Calculated properties

r²SCAN+D3(BJ) predicts that In3Al2P3Sb2 (Imm2) has an electron band mass of 0.12 mₑ. r2SCAN gives tetragonal AlInLi2Se4 (I-4, tetragonal) an electron band mass of 0.30 mₑ. TM gives monoclinic La4Ge2Br3Cl (Cm, monoclinic) (remark: doubtful) an electron band mass of 0.31 mₑ. optB88-vdW gives monoclinic BiLuLi2Te4 (P2/m, monoclinic) (remark: doubtful) an electron band mass of 0.24 mₑ. r2SCAN gives rhombohedral Cs3SbF6 (R3, rhombohedral) (remark: doubtful: two programs disagree under PBEsol) an electron band mass of 1.30 mₑ. TASK gives Al2Se2ClBr (Cm) (remark: doubtful) an electron band mass of 0.45 mₑ. SG4 predicts that orthorhombic Ca3SrK2Rb2Sb4 (Fmm2, orthorhombic) has an electron band mass of 0.22 mₑ. rMGGAC predicts that monoclinic Al2GaTe3 (C2/m, monoclinic) has an electron band mass of 0.43 mₑ. PBEsol gives cubic SnSr2 (Fm-3m, cubic) an electron band mass of 0.49 mₑ. r2SCAN predicts that orthorhombic TlLi3I4 (Cmmm, orthorhombic) has an electron band mass of 0.37 mₑ. vdW-DF predicts that cubic sodium orthovanadate (P-43m, cubic) (remark: doubtful) has an electron band mass of 3.21 mₑ. rSCAN gives tetragonal MnRb2Cl4Br2 (I4/mmm, tetragonal) an electron band mass of 0.84 mₑ.